Simulation summary

formula	space group	system	theory	result
LiBa₁₆Ag₇Sc₈O₃₂	I4/mmm	-	r2SCAN	net spin moment 0.00 μB per atom
Mg₈InSb₇F₄₀	P1	start: r²SCAN	GW (G₀W₀@r2SCAN)	calculated band-gap energy 7.53 eV
Ti₃MoC₃	Cmcm	(0 1 0)-oriented surface	r2SCAN	surface energy 1.69 J/m^2
Sc₆Pt₅	I4/mmm	-	r2SCAN+rVV10	calculated band-gap energy 0.00 eV